{"formula": "bare monoclinic ZrO2(001)", "case": "ordered monolayer of the carboxylic acid C19H38O2 (R-COOH → RCOO* + H*, R = octadecyl, H* on a surface anion), 3.73 molecules per nm², 1 per cell", "xc": "r2SCAN+rVV10 on rev-vdW-DF2 geometries", "remark": "not checked against measurements; the surface may rebuild to a lower form; includes a rearrangement of the surface", "SAM formation energy per molecule vs the unfunctionalized surface and gas-phase precursor (negative if exothermic) [eV]": -3.98}
{"formula": "the aqueous cleavage of the Si-O bond of Si(OH)2F-OSi(OH)3 (a cluster model of SiO2) by water", "case": "1 further explicit water, in pure water, associative path", "xc": "r2SCAN-D4/SMD//B3LYP-D4", "remark": "this method missed its lab check", "overall free-energy barrier ΔG‡ (25 °C, largest climb from the reactants or any earlier minimum) [kJ/mol]": 68.4, "log10 k (Eyring, per bond, k in s⁻¹, 25 °C, pure water)": 0.8}
{"formula": "freestanding Hf0.5Zr0.5O2 membrane with (011) faces and 8 cation layers, derived from the polar oIII polymorph (Pca2_1)", "case": "polar axis: c, ordering: alternate Hf/Zr planes, surface substitution: O → NH, count on each face: 3 per 37 Å² cell", "xc": "LDA on r2SCAN+rVV10 geometries", "remark": "not checked against measurements; includes the effect of the field from its faces' net charge; the bare film is only metastable; it may have no barrier to the lower form; only metastable", "ΔE per O → NH substitution vs. the bare slab (NH3 in, H2O out, negative if favorable) [eV]": 0.925}
{"formula": "loss of one Br atom from adsorbed SiH2Br2 to the Mo(321) surface, leaving SiH2Br* and Br*", "xc": "optB88-vdW//rev-vdW-DF2", "remark": "the same calculation in rev-vdW-DF2 missed its lab check; it probably has a faster way to split; the saddle is mainly another motion than the bond's breaking; further bonds break past the saddle", "activation energy from the adsorbed reactant [eV]": 0.01, "transition-state level on the energy profile, with the gas-phase reactant as zero [eV]": -1.04}